Simulation summary

compound  space group  method  volume-normalized absorption cross section of a small nanosphere in water (400–700 nm) [μm²/μm³]  volume-normalized absorption cross section of a small nanosphere in water (700–1350 nm) [μm²/μm³]
orthorhombic Ca$_4$CuZn$_3$  Pmm2  r²SCAN  43  4.1
Mn5Ru3  Pmmm  r²SCAN  11  4.7
tetragonal BaRhPdIn$_2$  P4/nmm  r²SCAN  28  5.7
tetragonal Ca$_2$Ga$_7$Ge  P-4m2  r²SCAN  9.8  3.6
SrNiPdGa2  I-4m2  r²SCAN  28  6.4
monoclinic FeSi$_2$  C2/m  r²SCAN  4.6  0.92
monoclinic La$_6$Ga$_2$N  C2/m  r²SCAN  20  5.2
cubic YRh$_2$Ga  Fm-3m  r²SCAN  16  4.4
tetragonal Ti$_2$CrIr$_2$AgAl$_2$  P-4m2  r²SCAN  11  4.4
tetragonal Sr$_2$InGa$_4$Al$_3$  P-4m2  r²SCAN  9.4  4.8
orthorhombic Pd$_5$In$_2$Al  Pbam  r²SCAN  24  4.1
InGa4Sn  P6/mmm  r²SCAN  5.9  2.5